Calculated properties

Ru(0001)-(2×2) with 0.25 ML of O in hcp sites, surface Ru atom (bonded to 9 Ru, and to N of the adsorbate; 1.2 Å below the adsorbate-free surface's top heavy atom) beside intact adsorbed BuNH2, coverage 0.99 per nm² by r²SCAN ΔSCF on r²SCAN+rVV10 geometries (remark: its lab check passed, but had no case like this) => Ru 3d5/2 core-level binding energy relative to EF (calibrated against one experimental peak) 279.70 eV, XPS chemical shift of Ru 3d5/2 from the substrate component -0.29 eV, initial-state contribution to the Ru 3d5/2 core-level shift relative to the substrate peak -0.27 eV, ΔBE_final(Ru 3d5/2) vs. substrate peak -0.02 eV